When migration of the Fe_In–V_In pair in bixbyite indium oxide (path: the lowest for long-range travel, charge -3) is calculated with DFT-PBEsol (remark: a rival form or path lies close; the supercell may bias an open shell's anisotropy; not checked against measurements), the slope of the migration barrier with tensile biaxial strain in the (001) plane (minimum over orientations) is -58 meV/%, the slope of the migration barrier with tensile biaxial strain in the (001) plane (maximum over orientations) is 81 meV/%, the slope of the migration barrier with tensile strain under uniaxial stress along [110] (minimum over orientations) is -42 meV/% and the slope of the migration barrier with tensile strain under uniaxial stress along [110] (maximum over orientations) is 86 meV/%.